First-principles data

| formula | system | theory | remark | result |
|---|---|---|---|---|
| clean W(110) | reaction C4H11OSi* → CH3* + C3H8OSi* at a full inhibitor layer of methoxytrimethylsilane (bound by SiMe3(OMe) → SiC4H11O* + ½ H2; 2.7 per nm²), surface cell area 1.48 nm² | transition-state theory on optB88-vdW//r2SCAN+rVV10 | r2SCAN+rVV10 missed its lab check on layers' densities and losses; other bonds change too; some of the layer's molecules broke further as it was packed; the products may lie far above their lowest places; with estimated vibrations | log10 of the reverse rate constant in s⁻¹ at 250 °C -10.3 |
| TiN(111), with a full layer of NH in the places of the next N | reaction Ru(tmm)(CO)3 → Ru(tmm)(CO)2* + CO (Ru(tmm)(CO)3 = tricarbonyl(trimethylenemethane)ruthenium), 0.93 nm² cell, gas at 10 Pa | transition-state theory on optB88-vdW//r2SCAN+rVV10 | r2SCAN+rVV10 missed its lab check on sticking probabilities; a product has no bond to the surface, and might desorb | log10 of the reverse rate constant in s⁻¹ at 250 °C 9.0 |
| clean Ru(10-10) | reaction Ru(EtCp)2 → C14H17Ru* + H* (by C-H scission; Ru(EtCp)2 = bis(ethylcyclopentadienyl)ruthenium) at a full inhibitor layer of aniline (bound by aniline → C6H6N* + ½ H2; 3.3 per nm²), less one molecule per cell,, 0.92 nm² supercell, gas pressure 10 Pa | transition-state theory on rev-vdW-DF2//r2SCAN+rVV10 | not checked against measurements; its electronic state is in doubt; r2SCAN+rVV10's magnetism here may be an artefact; with estimated vibrations | log10 of the reverse rate constant in s⁻¹ at 250 °C 7.5; log10 of the reactive sticking probability at 250 °C 0.0 |
| bare amorphous HfO2 | reaction Ru(tmm)(CO)3 → RuC7H6O3* (in which its C bonds to the surface's O; Ru(tmm)(CO)3 = tricarbonyl(trimethylenemethane)ruthenium), 1.19 nm² cell, gas at 10 Pa | transition-state theory on r2SCAN+rVV10 | this method missed its lab check on sticking probabilities; one patch of a glass that a learned potential made | log10 of the reverse rate constant in s⁻¹ at 250 °C 7.8 |